crystal & space group & system & method & result \\
\hline
Fe$_{4}$LaSr$_{3}$O$_{12}$ & Im$\bar{3}$m & - & HSE & sizes of the largest moments within atomic spheres (Fe) 3.66 μB \\
Pd$_{5}$MgTe & P4/mmm & - & r²SCAN & states at the Fermi level 0.31 per eV per atom \\
Ni3MoO4(TeO3)2 & P212121 & - & r2SCAN+U & bulk over shear modulus 1.65; longitudinal sound speed 4.37 km/s; transverse sound speed 2.53 km/s; mean sound speed 2.81 km/s; Debye temperature 347 K; minimum lattice thermal conductivity 0.91 W/(m K) \\
SnAg$_{2}$NaCl$_{8}$ & P2/m & - & r2SCAN+rVV10 shifted to the HSE06 gap & refractive index at long wavelengths 3.02; electronic permittivity 9.10; refractive index at 589 nm 1.95; birefringence at long wavelengths 2.321; birefringence at 589 nm 0.193; onset of direct absorption at 1 per μm 0.50 eV \\
La2RhIr4B4 & Fmmm & - & r²SCAN & nearest neighbours (Ir–B) 2.14 Å; nearest neighbours (Rh–B) 2.20 Å; nearest neighbours (La–B) 3.07 Å \\
AlTa$_{3}$ & Cmcm & - & r²SCAN & absorption of a small sphere in water (400 to 700 nm) 12 μm²/μm³; absorption of a small sphere in water (700 to 1350 nm) 3.7 μm²/μm³ \\
FePbAg$_{2}$F$_{8}$ & P2/m & - & r2SCAN+U & electron mass (along b) 1.5 m_e; electron mass (normal to the ab plane) 9.8 m_e; electron mass (along a) 18 m_e \\
SnY$_{2}$CaO$_{6}$ & R$\bar{3}$ & - & r²SCAN & hole mass (in the ab plane) 1.8 m_e; hole mass (along c) 3.4 m_e \\
InCu$_{2}$LaO$_{4}$ & P$\bar{3}$m1 & - & r²SCAN & nearest neighbours (Cu–O) 1.80 Å; nearest neighbours (In–O) 2.27 Å; nearest neighbours (La–O) 2.38 Å \\
NiBaSi & P2$_{1}$3 & - & r²SCAN & electrons per atom (filled shells, Ba 5p) 6.0; band centre from the Fermi level (filled shells, Ba 5p) -13.45 eV; electrons per atom (filled shells, Ni 3d) 9.0; band centre from the Fermi level (filled shells, Ni 3d) -1.80 eV; electrons per atom (filled shells, Si 3p) 3.5; band centre from the Fermi level (filled shells, Si 3p) -2.28 eV \\
ZnAg$_{6}$La$_{2}$ & P$\bar{3}$m1 & - & r²SCAN & states at the Fermi level per eV per atom of its element (La 5d) 1.43; states at the Fermi level per eV per atom of its element (La 4f) 0.13; states at the Fermi level per eV per atom of its element (Ag 4d) 0.051; states at the Fermi level per eV per atom of its element (Zn 3d) 0.009 \\
C$_{12}$H$_{26}$S$_{2}$ & P$\bar{1}$ & - & r2SCAN+rVV10 & nearest neighbours (C–H) 1.09 Å; nearest neighbours (H–S) 1.35 Å \\
V3Mo3Ru & P21/m & 99Ru Mössbauer spectrum & r²SCAN & isomer shift against Ru metal (Ru) 0.18 mm/s; quadrupole coupling (Ru) -0.07 mm/s; field gradient Vzz (Ru) -0.88 ×10²¹ V/m²; field gradient's asymmetry (Ru) 0.17 \\
PtMgTeO$_{6}$ & P4$_{2}$nm & - & r²SCAN & electrons per atom (filled shells, O 2p) 5.0; band centre from the valence band top (filled shells, O 2p) -3.70 eV \\
ordered Sr$_{1.5}$Ca$_{0.5}$CuO$_{3}$ & Cm & - & r²SCAN & energy above hull 11 meV/atom; cohesive energy 5.02 eV/atom; density 5.21 g/cm³ \\
Sn$_{2}$GaIn$_{2}$Zn & Ibam & - & r²SCAN & interband ε2 (0.5 eV) 110; interband ε2 (0.75 eV) 63; interband ε2 (1 eV) 49; interband ε2 (1.25 eV) 40; interband ε2 (1.5 eV) 50; interband ε2 (2 eV) 37 \\